3C-gallium phosphide, Tc substitutional on Ga, charge -1, spin 1/2, about C3v symmetry, nucleus: P with 4 Ga at 2.35 to 2.36 Å, 5.88 Å from the atom with the most spin, mean of 3 alike
functional: PBEsol on HSE06 geometries
remark: the isotropic part lacks core polarization; in a test radical the isotropic part was over 25% off the all-electron value
isotropic ³¹P hyperfine coupling constant: 66.7 MHz
³¹P anisotropic hyperfine coupling constant b (A∥ = a + 2b): 2.44 MHz